We ran GFN1-xTB (tight binding) on 3R-MoSe2 (+2% biaxial strain in the (0001) plane, other dimensions held) (remark: doubtful: it relaxed to a cell whose proportions differ from the given one's by over 8%) and found that its E_strained − E_unstrained is 7.835 meV per atom and its average in-plane normal stress (+ tensile, − compressive) is 2.983 GPa.
When Zn2Ga3AlO8 (R-3m) (+1.5% biaxial strain in the (0001) plane) is calculated with PET-OMat-S+D3(BJ) (machine-learned potential), the E_strained − E_unstrained is 5.317 meV per atom and the average in-plane normal stress (+ tensile, − compressive) is 5.366 GPa.
We ran PET-MAD-S 1.6 (machine-learned potential) on B8N7P (Pm) (-0.8% uniaxial strain along [010]) and found that its E_strained − E_unstrained is 0.873 meV per atom and its uniaxial stress (tension positive) is -5.518 GPa.
When SnSb2Te4 (R-3m) (-2.4% uniaxial strain along [11-20]) is calculated with rev-vdW-DF2, the E_strained − E_unstrained is 3.069 meV per atom and the uniaxial stress (tension positive) is -1.261 GPa.